compound	symmetry	theory	remark	top zone-centre optical mode [1/cm]
cubic AuAgGa₂	Fm3̄m, no. 225	PBE	without LO-TO splitting	106
MgHgSe2	R3m	PBEsol	without LO-TO splitting	270